DFT results

formula, system, method, remark, result
water-induced Ge–O bond scission in the SiGe-oxide model cluster Ge(OH)3-OSi(OH)3 in aqueous media, "3 additional explicit water molecules, pure water, associative mechanism", LC-ωPBE-D3(BJ)/SMD//B3LYP-D4, this method missed its lab check, "Gibbs energy of the reactant complex relative to the separated reactants (25 °C) 8.1 kJ/mol; Gibbs energy of the first intermediate relative to the separated reactants (adduct, 25 °C) 24.7 kJ/mol; Gibbs energy of the second intermediate relative to the separated reactants (adduct, 25 °C) 52.8 kJ/mol; Gibbs energy of the third intermediate relative to the separated reactants (adduct, 25 °C) 41.6 kJ/mol; Gibbs energy of the product complex relative to the separated reactants (25 °C) 14.2 kJ/mol"
the aqueous cleavage of the Hf-N bond of Hf(NH2)3-NHHf(NH2)3 (a cluster model of a nitrogen-rich nitride of Hf) by H2O2 (keeping its O-O bond), "3 further explicit waters, etchant at 1 mol/L, a path on which the metal first binds the new group", ωB97M-V/SMD//B3LYP-D4, "this method missed its lab check; includes the metal's uptake of water; the metal may hold too few waters; forms with a further bridge, which can be much lower, were left out", "Gibbs energy of the reactant complex relative to the separated reactants (25 °C) -327.6 kJ/mol; Gibbs energy of the first transition state relative to the separated reactants (Hf-O forms, 25 °C) -317.7 kJ/mol; Gibbs energy of the first intermediate relative to the separated reactants (with the bond whole and a new group other than water on the metal, 25 °C) -405.8 kJ/mol; Gibbs energy of the second transition state relative to the separated reactants (Hf-O forms, 25 °C) -377.8 kJ/mol; Gibbs energy of the second intermediate relative to the separated reactants (with the bond whole and a new group other than water on the metal, 25 °C) -483.7 kJ/mol; Gibbs energy of the product complex relative to the separated reactants (25 °C) -435.7 kJ/mol"
aqueous-phase scission of the germanium–oxygen bond in Ge(OH)3-OGe(OH)3 (a molecular model for GeO2) by HBr, "explicit solvation by 3 extra waters, 1 molar etchant in preassociated form, associative channel", ωB97M-V/SMD//B3LYP-D4, this method missed its lab check, "Gibbs energy of the reactant complex relative to the separated reactants (25 °C) 1.8 kJ/mol; Gibbs energy of the first transition state relative to the separated reactants (Ge-Br forms, 25 °C) 30.9 kJ/mol; Gibbs energy of the first intermediate relative to the separated reactants (adduct, 25 °C) 23.1 kJ/mol; Gibbs energy of the second intermediate relative to the separated reactants (adduct, 25 °C) 19.6 kJ/mol; Gibbs energy of the third transition state relative to the separated reactants (Ge-O breaks, 25 °C) 35.6 kJ/mol; Gibbs energy of the product complex relative to the separated reactants (25 °C) 19.4 kJ/mol"
neutral Si–O bond hydrolysis in Si(OSiH3)2(OCH3)–OSiH3 (SiO2 cluster model) in water, "3 additional explicit water molecules, pure water, associative mechanism", ωB97M-V/C-PCM//B3LYP-D4, this method missed its lab check, "Gibbs energy of the reactant complex relative to the separated reactants (25 °C) 23.9 kJ/mol; Gibbs energy of the first transition state relative to the separated reactants (Si-O forms, 25 °C) 64.0 kJ/mol; Gibbs energy of the first intermediate relative to the separated reactants (adduct, 25 °C) 60.5 kJ/mol; Gibbs energy of the second intermediate relative to the separated reactants (adduct, 25 °C) 91.8 kJ/mol; Gibbs energy of the third intermediate relative to the separated reactants (adduct, 25 °C) 75.6 kJ/mol; Gibbs energy of the fourth intermediate relative to the separated reactants (adduct, 25 °C) 73.3 kJ/mol"
cleavage of the Ga–O bond by aqueous F⁻ in the Ga(OH)2(H2O)-OGa(OH)2(H2O) cluster model of Ga2O3, "extra explicit waters: 3, etchant: 1 M, path: new group binds to the metal first", r2SCAN-D4/SMD//B3LYP-D4, "this method missed its lab check; includes the metal's uptake of water; the metal may hold too few waters; forms with a further bridge, which can be much lower, were left out", "Gibbs energy of the reactant complex relative to the separated reactants (25 °C) -14.4 kJ/mol; Gibbs energy of the first transition state relative to the separated reactants (Ga-F forms, 25 °C) 13.7 kJ/mol; Gibbs energy of the intermediate relative to the separated reactants (with the bond whole and a new group other than water on the metal, 25 °C) -24.0 kJ/mol; Gibbs energy of the second transition state relative to the separated reactants (Ga-O breaks, 25 °C) -1.8 kJ/mol; Gibbs energy of the product complex relative to the separated reactants (25 °C) -15.5 kJ/mol"
the aqueous cleavage of the In-Sb bond of In(OH)2(H2O)-SbH2 (a cluster model of InSb) by acid hydrolysis with H3O⁺, "3 further explicit waters, etchant at 1 mol/L, hydrolysis", r2SCAN-D4/SMD//B3LYP-D4, this method missed its lab check; includes the metal's uptake of water; the metal may hold too few waters, "Gibbs energy of the reactant complex relative to the separated reactants (25 °C) -38.6 kJ/mol; Gibbs energy of the first transition state relative to the separated reactants (3 H transfers, 25 °C) 77.1 kJ/mol; Gibbs energy of the intermediate relative to the separated reactants (with the bond whole and no new group other than water on the metal, 25 °C) 41.3 kJ/mol; Gibbs energy of the second transition state relative to the separated reactants (In-Sb breaks, 25 °C) 61.8 kJ/mol; Gibbs energy of the product complex relative to the separated reactants (25 °C) 34.0 kJ/mol"
aqueous-phase scission of the germanium–tin bond in GeF3-SnH3 (a molecular model for GeSn) by HF, "3 extra explicit H2O, [etchant] = 1 M, associative pathway", ωB97M-V/C-PCM//B3LYP-D4, this method missed its lab check, "Gibbs energy of the reactant complex relative to the separated reactants (25 °C) 37.7 kJ/mol; Gibbs energy of the first intermediate relative to the separated reactants (adduct, 25 °C) 28.0 kJ/mol; Gibbs energy of the second transition state relative to the separated reactants (Ge-F forms and H transfer, 25 °C) 69.3 kJ/mol; Gibbs energy of the second intermediate relative to the separated reactants (adduct, 25 °C) 57.7 kJ/mol; Gibbs energy of the third transition state relative to the separated reactants (Ge-Sn breaks, 25 °C) 189.2 kJ/mol; Gibbs energy of the third intermediate relative to the separated reactants (with the bond broken and a new group on the center, 25 °C) 181.1 kJ/mol"
"the aqueous cleavage of the Zn-O bond of Zn(OH)(H2O)2-OZn(OH)(H2O)2 (a cluster model of an oxide of In, Ga, Zn or Sn, such as IGZO or ITO) by HCl", "3 further explicit waters, etchant at 1 mol/L, its parts already together, a path on which the metal first binds the new group", ωB97M-V/C-PCM//B3LYP-D4, "this method missed its lab check; includes the metal's uptake of water; the metal may hold too few waters; forms with a further bridge, which can be much lower, were left out", "Gibbs energy of the reactant complex relative to the separated reactants (25 °C) -76.9 kJ/mol; Gibbs energy of the first transition state relative to the separated reactants (Zn-Cl forms and Zn-O breaks, 25 °C) -68.2 kJ/mol; Gibbs energy of the intermediate relative to the separated reactants (with the bond whole and a new group other than water on the metal, 25 °C) -109.4 kJ/mol; Gibbs energy of the second transition state relative to the separated reactants (Zn-O forms and Zn-O breaks, 25 °C) -66.2 kJ/mol; Gibbs energy of the product complex relative to the separated reactants (25 °C) -89.6 kJ/mol"